Crystal & Space group & Case & Method & Result \\
\hline
Co1 Fe3 Ni1(110) surface & P4mm & film thickness 3.5 Å & HSE06 & near-Fermi-level density of states (DOS, window half-width ≈ 0.2 eV) 0.308 states/eV per atom; maximum atom-resolved spin moment 3.323 μ_B \\
Fe3 Ni1(0001) surface & R$\bar{3}$m & film thickness 5.7 Å & HSE06 & near-Fermi-level density of states (DOS, window half-width ≈ 0.2 eV) 0.188 states/eV per atom; DOS spin polarization near E$_{F}$ -7.04 %; maximum atom-resolved spin moment 3.339 μ_B \\
Ni3 Rh1(111) surface & Pm$\bar{3}$m & film thickness 4.1 Å & rVV10 & near-Fermi-level density of states (DOS, window half-width ≈ 0.2 eV) 1.618 states/eV per atom; DOS spin polarization near E$_{F}$ -69.58 %; maximum atom-resolved spin moment 0.976 μ_B; magnetocrystalline anisotropy energy (positive for an easy axis) 0.143 meV per atom; magnetocrystalline anisotropy constant times film thickness, K·t (positive for an easy axis) 0.798 mJ/m²; orbital moment of the most magnetic element 0.087 μ_B \\
Ca2 Cu4 Ga2 La1(110) surface & C2/m & film thickness 7.8 Å & vdW-DF-C09 & near-Fermi-level density of states (DOS, window half-width ≈ 0.2 eV) 0.666 states/eV per atom \\
VMoC & P3m1 & (11-20) surface, 4.4 Å film & BEEF-vdW & near-Fermi-level density of states (DOS, window half-width ≈ 0.2 eV) 1.044 states/eV per atom \\
Co1 Ni3 & R$\bar{3}$m & - & r2SCAN & near-Fermi-level density of states (DOS, window half-width ≈ 0.2 eV) 1.066 states/eV per atom; mean magnitude of the group velocity on the Fermi surface 3.451 10⁵ m/s; DOS spin polarization near E$_{F}$ -73.85 %; Hill-averaged shear modulus G$_{H}$ 106.8 GPa; isotropic Young's modulus in the Voigt–Reuss–Hill (VRH) scheme 275.8 GPa; C11 405.7 GPa \\
Ag1 Ni3 Sn3(010) surface & Cm & film thickness 10.2 Å & WC & near-Fermi-level density of states (DOS, window half-width ≈ 0.2 eV) 0.684 states/eV per atom \\
NiAlP & F-43m & (110) surface, 7.7 Å film & PBEsol & near-Fermi-level density of states (DOS, window half-width ≈ 0.2 eV) 0.228 states/eV per atom \\
Cu2 Ga1 Y2(110) surface & Cmmm & film thickness 7.7 Å & r2SCAN & near-Fermi-level density of states (DOS, window half-width ≈ 0.2 eV) 0.631 states/eV per atom \\
Sc2NbSi2 & P4/mbm & - & PBEsol & near-Fermi-level density of states (DOS, window half-width ≈ 0.2 eV) 0.760 states/eV per atom; Hill-averaged shear modulus G$_{H}$ 88.32 GPa; isotropic Young's modulus in the Voigt–Reuss–Hill (VRH) scheme 214.0 GPa; C11 275.3 GPa; C12 64.21 GPa; C13 76.86 GPa \\
Al4 Au1 Pd1(101) surface & P4/mmm & film thickness 10.3 Å & optB88-vdW & near-Fermi-level density of states (DOS, window half-width ≈ 0.2 eV) 0.392 states/eV per atom \\
V5Si & Cmmm & (010) surface, 18.3 Å film & PBEsol & near-Fermi-level density of states (DOS, window half-width ≈ 0.2 eV) 1.112 states/eV per atom \\
Ir5 Rh1(110) surface & Amm2 & film thickness 6.9 Å & PBEsol & near-Fermi-level density of states (DOS, window half-width ≈ 0.2 eV) 1.252 states/eV per atom \\
Ca1 Rh1 Si1 & P4/nmm & - & PBEsol & near-Fermi-level density of states (DOS, window half-width ≈ 0.2 eV) 0.476 states/eV per atom \\
As1 La2 Pt1(010) surface & Cmcm & film thickness 11.8 Å & WC & near-Fermi-level density of states (DOS, window half-width ≈ 0.2 eV) 0.588 states/eV per atom \\
Au4 Hf1 Sc1 & - & (010) thin film, thickness ≈ 9 Å, indexed as {100} in the underlying tetragonal cell, Hg substituted for the outermost Au & r2SCAN & near-Fermi-level density of states (DOS, window half-width ≈ 0.2 eV) 0.504 states/eV per atom \\